Within r2SCAN+rVV10, monoclinic Sr3Ge2N2 (P2_1/m) is found to have an ωp,max/ωp,mid of 6.2.